Computed values

gas-phase dissociation ScH(OMe)2⁻ → Sc(OMe)2 + H⁻ by ωB97M-V//ωB97X-D3(BJ) (remark: not checked against measurements) -> dissociation energy at 0 K 2.66 eV
gas-phase reaction SiH2Cl2 → SiHCl + HCl by transition-state theory on CCSD(T)//PBE0-D3(BJ) (remark: not checked against measurements) -> log10 of the high-pressure rate constant in s⁻¹ (200 °C) -19.0, log10 of the high-pressure rate constant in s⁻¹ (300 °C) -13.1, log10 of the high-pressure rate constant in s⁻¹ (400 °C) -9.0
(0001)-oriented β-Si₃N₄ with a mixed surface termination of F (6.0 per nm²) and NH (6.0 per nm²), ligand transfer F* + Si(CH3)4 → CH3* + SiF(CH3)3, which hands CH3 to a top Si atom (originally bonded to 3 N and 1 F), 1.50 nm² surface cell by ωB97M-V//r2SCAN+rVV10 (remark: not checked against measurements) -> adsorption energy before reaction (negative if bound) -0.40 eV, reaction energy (from the separated reactants to the separated products) 0.04 eV, reaction energy (from the separated reactants to the adsorbed products, before desorption) -0.57 eV, desorption energy of the gaseous product 0.61 eV
the gas-phase reaction Sc(NEtMe)3 → Sc(NEtMe)2 + NEtMe by PBE0-D3(BJ) (remark: not checked against measurements) -> bond dissociation enthalpy at 298 K 348.3 kJ/mol, reaction entropy at 298 K and 1 bar 206 J/(mol K)
bare (111)-oriented copper surface, C atom (bonded to O and Ru, and to Cu of the surface; one of 2 alike) of intact adsorbed tricarbonyl(1,3-cyclohexadiene)ruthenium, 1.14 nm⁻² coverage by r2SCAN on r2SCAN+rVV10 geometries (remark: at best metastable, as a reacted form is lower) -> Bader charge of C (ground state) 0.78 e, Bader charge of C (with the core hole, counting its charge) 0.08 e, adsorbate's gain of Bader electrons with the core hole (which overstates the charge transfer) 1.09
gas-phase ion-pair formation e⁻ + HfMe4 → HfMe3⁺ + CH3⁻ + e⁻ by r2SCAN-D4//ωB97X-D3(BJ) (remark: not checked against measurements) -> thermochemical threshold energy at 0 K 9.63 eV
H₃O⁺-assisted aqueous reaction of HF with the low-k SiOCH model cluster Si(CH₃)(OH)₂-OH that breaks the Si–O bond, 3 additional explicit water molecules, 1 M preassociated etchant, associative pathway by PBE0-D3(BJ)/SMD//B3LYP-D4 (remark: this method missed its lab check; the change with temperature is unreliable) -> log10 of the Eyring rate per bond in s⁻¹ (80 °C, 1 mol/L of preassociated etchant) 1.3
In-Ga-Zn oxide (amorphous, 2:1:1 metal atomic ratio), Ga atom (bonded to 4 O; 3.55 Å from the defect) at an O vacancy holding one H (charge +1; as H on metal; the missing O was bonded to 2 Ga and 1 Zn; nearest metals Ga at 1.8 Å, Zn at 1.9 Å, Ga at 2.6 Å, Ga at 2.7 Å and Ga at 3.7 Å) by r2SCAN (remark: not checked against measurements; a learned potential made the glass; without the cell's charged background, about 0.2 eV higher per unit of positive charge; with the core hole its sign may differ) -> initial-state Ga 1s binding-energy shift (relative to its element's mean in the defect-free film) -0.04 eV, initial-state Ga 1s binding-energy shift (relative to the same atom without the defect) -0.02 eV
interstitial C near the interface of SiO2 on 4H-SiC(1-100), 0.1 Å into the amorphous SiO2 from interface 1, bonded to 1 C + 1 O + 1 Si at charge +2, bonded to 1 C + 3 Si at charge -2 by TASK (remark: one site in one model; one charge is only metastable; the same calculation in HSE06 missed its lab check) -> transition level above valence band of 4H-SiC (-1/-2) 3.10 eV
the reaction Ta(NH2)Br2* → TaBr2* + NH2* on N-terminated ε-TaN(10-11) by harmonic transition-state theory on r2SCAN+rVV10//rev-vdW-DF2 (remark: the same calculation in rev-vdW-DF2 missed its lab check on barriers) -> log10 of the forward rate constant in s⁻¹ (200 °C) 4.2, log10 of the forward rate constant in s⁻¹ (300 °C) 5.7, log10 of the forward rate constant in s⁻¹ (400 °C) 6.7, log10 of the backward rate constant in s⁻¹ (300 °C, per site at unit coverages) 3.6
an isolated pair of neutral He and Cu atoms, lowest electronic state found, relative to the separate atoms by scalar-relativistic LDA (remark: not checked against measurements) -> interaction energy (1.2 Å apart) 2.525 eV, interaction energy (1.3 Å apart) 1.451 eV, interaction energy (1.4 Å apart) 0.856 eV, interaction energy (1.5 Å apart) 0.528 eV, interaction energy (1.6 Å apart) 0.345 eV, interaction energy (1.8 Å apart) 0.174 eV
the gas-phase reaction Co(MeCp)(CO)2 → Co(CO)2 + MeCp by PBE0-D3(BJ) (remark: not checked against measurements) -> bond dissociation enthalpy at 298 K 322.6 kJ/mol, reaction entropy at 298 K and 1 bar 194 J/(mol K)
(001) CuCl₂ surface, ligand transfer Cl* + H(Me2amd) → Me2amd* + HCl (Me2amd = N,N'-dimethylacetamidinate), which hands Me2amd to a top Cu atom (originally bonded to 4 Cl), 1.67 nm² surface cell by HSE06-D3(BJ)//r2SCAN+rVV10 (remark: not checked against measurements; a lower magnetic state may exist; a surface atom is also pulled from its site; its electronic state is in doubt) -> reaction energy (from the separated reactants to the adsorbed products, before desorption) 1.88 eV
He + F system (two neutral atoms in free space), lowest-energy state found, with respect to the isolated atoms by scalar-relativistic ωB97M-V (remark: not checked against measurements) -> interaction energy (2 Å apart) 0.049 eV, interaction energy (2.2 Å apart) 0.013 eV
gas-phase reaction Mo(OMe)6 → MoH(OMe)5 + HCHO by transition-state theory on ωB97M-V//PBE0-D3(BJ) (remark: not checked against measurements) -> log10 of the high-pressure rate constant in s⁻¹ (200 °C) -9.8, log10 of the high-pressure rate constant in s⁻¹ (300 °C) -5.8, log10 of the high-pressure rate constant in s⁻¹ (400 °C) -2.9
amorphous SiO2 with 4.1 OH per nm², etch step (*O)3Si(OH) + HF(g) + HF(g) → (*O)2SiF(OH) + *OH + HF(g) (HF breaking the Si-O back bond, with a second HF as the proton's relay), at a site where one Si atom starts bonded to O at 1.60, O at 1.63, O at 1.64, O at 1.64 Å, 1.45 nm² cell by transition-state theory on rev-vdW-DF2//r2SCAN+rVV10 (remark: r2SCAN+rVV10 missed its lab check on barriers; one patch of a glass that a learned potential made; one site of one small amorphous model; the surface is metastable, as it has a lower form) -> log10 of the rate constant of crossing the barrier in s⁻¹ (from the adsorbed state, 25 °C) -3.2, log10 of the rate constant of crossing the barrier in s⁻¹ (from the adsorbed state, 250 °C) 3.3, log10 of the rate constant of crossing the barrier in s⁻¹ (from the adsorbed state, 600 °C) 6.6